## Hf2Sn2Se7S (space group Cm)
vdW-DF-cx results
remark: doubtful: it includes the strain energy of another functional's geometry
formation enthalpy: -0.93 eV per atom

## ZnSiO3 (space group R32)
PBE results
formation enthalpy: -2.02 eV per atom
experiment: ZnSiO3 (phase not stated): formation enthalpy = -294.6 kcal/mol (298 K)

## TaSn3Se8 (space group C2/m), sheet, 1 layer
SevenNet-l3i5 (machine-learned potential) results
remark: doubtful: it includes the strain energy of another functional's geometry
formation enthalpy: -0.48 eV per atom

## rock-salt SnTe
PBE results
remark: doubtful: it includes the strain energy of another functional's geometry
formation enthalpy: -0.27 eV per atom
experiment: formation enthalpy = -0.317 eV/atom (NaCl structure (B1), 298 K)